Q: What does HISS give for a native oxygen interstitial in IGZO (InGaZnO4) (P2/m) (ordered cation arrangement, net magnetization 1 μB (q = +1), 0 μB (q = 0))?
A: The generalised configuration coordinate offset ΔQ between the +1 and 0 charge states is 3.27 amu^½ Å and the maximum atomic displacement between charge states +1 and 0 is 0.14 angstrom.

Task: estimate the HSE06 result for a native silicon interstitial in alpha-quartz silica (energetically preferred configuration in each charge state) (remark: a doubtful state; the supercell may bias an open shell's anisotropy; depends on the cell's size; not checked against measurements).
Answer: min eig(P_ij), elastic dipole tensor, q = +1, E_F − E_VBM = 0 (positive for expansion) -5.9 eV, middle eigenvalue of the elastic dipole tensor, charge state +1, E_F at the valence band maximum (positive for lattice expansion) 7.4 eV and largest elastic dipole eigenvalue at charge +1, Fermi energy at the valence-band maximum (positive if the lattice expands) 17.9 eV